LMBJ run on Cs2NaTlF6 [Fm-3m], neutral Na interstitial, 40-atom cell (remark: doubtful) finished: total spin moment per cell = 1 Bohr magnetons, highest spin moment of any atom = 0.264 Bohr magnetons
HISS run on TiPt4Se5Te5 [P3m1], neutral Te vacancy (site 3 of 5), 45-atom cell (remark: doubtful) finished: total spin moment per cell = 0.477 Bohr magnetons
OFR2 run on ScInGaN3 [Cc], neutral Sc vacancy, 36-atom cell finished: total spin moment per cell = 3 Bohr magnetons, highest spin moment of any atom = 0.573 Bohr magnetons
DFT (PBEsol) run on Zn4SSe2Te [R3m], As substitutional on S (As_S), 1 in 4 (remark: doubtful) finished: total spin moment per cell = 0.351 Bohr magnetons, highest spin moment of any atom = 0.030 Bohr magnetons
r2SCAN+rVV10 run on lanthanum titanium oxide (La4Ti3O12) [R-3], Fe substitutional on Ti (Fe_Ti) (site 2 of 2), 1 in 6 finished: total spin moment per cell = 4 Bohr magnetons, highest spin moment of any atom = 3.311 Bohr magnetons
DFT (PBEsol) run on ordered Ga0.375Al0.625P [Amm2], Si substitutional on P (Si_P) (site 5 of 6), 1 in 16 (remark: doubtful) finished: total spin moment per cell = 0.118 Bohr magnetons, highest spin moment of any atom = 0.025 Bohr magnetons
HLE17 run on ScTeI [P3m1], neutral Te monovacancy (V_Te), 27-atom cell finished: total spin moment per cell = 2 Bohr magnetons, highest spin moment of any atom = 0.453 Bohr magnetons
r2SCAN meta-GGA run on beryllium cadmium selenide (BeCdSe2) [Pna21], Bi substitutional on Se (Bi_Se) (site 1 of 2), 1 in 16 finished: total spin moment per cell = 1 Bohr magnetons, highest spin moment of any atom = 0.198 Bohr magnetons
PBEsol+U run on chalcopyrite copper aluminum disulfide [I-42d], Ni substitutional on Al (Ni_Al), 1 in 8 finished: total spin moment per cell = 3.003 Bohr magnetons, highest spin moment of any atom = 1.436 Bohr magnetons
TM run on potassium nickel rhodium chloride (KNiRhCl6) [P312], neutral Kr interstitial defect (Kr_i), 27-atom cell finished: total spin moment per cell = 6 Bohr magnetons, highest spin moment of any atom = 1.541 Bohr magnetons
r2SCAN+rVV10 run on Tl2Au4S3 [Pmmn], neutral Tl vacancy, 36-atom cell (remark: doubtful) finished: total spin moment per cell = 0.117 Bohr magnetons, highest spin moment of any atom = 0.022 Bohr magnetons
r2SCAN+D4 run on beta-CuCNS [P63mc], Zn substitutional on C (Zn_C), 1 in 8 finished: total spin moment per cell = 2 Bohr magnetons, highest spin moment of any atom = 1.050 Bohr magnetons
r2SCAN+rVV10 run on In4PAsSb2 [I-42m], Sn substituting for In, 1 in 16 (remark: doubtful) finished: total spin moment per cell = 0.250 Bohr magnetons, highest spin moment of any atom = 0.034 Bohr magnetons
SOGGA run on delafossite copper indium oxide, W substitutional on Cu (W_Cu), 1 in 7 (remark: doubtful) finished: total spin moment per cell = 1.095 Bohr magnetons
rMS-RPBEl run on Pb3TiO5 [P21], Ag substituting for Pb (site 2 of 3), 16.7% Ag finished: total spin moment per cell = 0.999 Bohr magnetons, highest spin moment of any atom = 0.421 Bohr magnetons
r2SCAN meta-GGA run on CsRbTeSe [P3m1], As substituting for Te, 1 in 9 finished: total spin moment per cell = 1 Bohr magnetons, highest spin moment of any atom = 0.334 Bohr magnetons